Computed values

GGA-PBEsol run on Al segregated to the (21-31) twin boundary in hexagonal close-packed Ru, 1.07 solute atoms per nm² (remark: the same calculation in r2SCAN missed its lab check) finished: segregation energy from its most stable site in bulk Ru (negative if bound) (most stable site) = -0.65 eV